With r2SCAN+rVV10, we obtain for monoclinic HfO2 in P21/c symmetry with an Ce fraction of 6.25% on the cation sites, dopants occupying neighbouring cation planes in turn, the planes normal to c of the polar phase (no applied stress or strain, modeled with a Hf30Ce2O64 cell) an average Bader charge per Ce atom of 2.40 e, an average Bader charge per Hf atom of 2.72 e and an average Bader charge per O atom of -1.35 e.

Calculations on antipolar Pbca-ZrO2 with 6.25% of the host cations replaced by cerium (in-plane lattice fixed to the polar phase's (111) plane at -1% biaxial strain, most stable orientation of this phase, one Zr30Ce2O64 special quasirandom structure) with r2SCAN+rVV10 yield an average Bader charge per Ce atom of 2.41 e, an average Bader charge per Zr atom of 2.69 e and an average Bader charge per O atom of -1.34 e.

Calculations on Hf0.5Zr0.5O2:Ce (6.25 cat%) in the monoclinic P21/c phase (in-plane lattice fixed to the polar phase's (001) plane at -1% biaxial strain, most stable orientation of this phase, one Hf15Zr15Ce2O64 special quasirandom structure) with r2SCAN+rVV10 yield an average Bader charge per Ce atom of 2.41 e, an average Bader charge per Hf atom of 2.72 e, an average Bader charge per Zr atom of 2.68 e and an average Bader charge per O atom of -1.34 e.

With r2SCAN+rVV10, we obtain for monoclinic (P21/c) ZrO2 with Ce on 12.5% of the cation sites, with the dopants filling adjacent cation planes in turn, normal to the polar phase's b axis (stress-free, Zr28Ce4O64 cell) an average Bader charge per Ce atom of 2.40 e, an average Bader charge per Zr atom of 2.68 e and an average Bader charge per O atom of -1.32 e.